orthorhombic Ca2Bi2O7 (Imma), Ti_{Bi} (site 2 of 2), 1 of 8 replaced by r2SCAN+rVV10 (remark: doubtful: it includes the strain energy of another functional's geometry) → ΔE_sub -5.71 eV
CrAl3 (I4/mmm), Sb substituting for Cr, 1 in 8 by MACE-MPA-0 (machine-learned potential) → ΔE_sub 2.58 eV
trigonal HfCo2NiSi5 (P3m1), Ge_{Si} (site 5 of 5), 1 of 20 replaced by AM05 (remark: doubtful: it includes the strain energy of another functional's geometry) → ΔE_sub 0.57 eV
monoclinic SrCuZn3 (C2/c), Na_{Sr}, 1 of 6 replaced by MACE-MPA-0 (machine-learned potential) → ΔE_sub 1.23 eV